DFT results

Task: estimate the PBE result for rhombohedral Bi2RuFeO6 [R3].
Answer: enthalpy of formation -1.03 eV per atom

Task: estimate the LDA result for rhombohedral Ni3Cu3Sn2 [R3m] (remark: doubtful: it includes the strain energy of another functional's geometry).
Answer: enthalpy of formation -0.07 eV per atom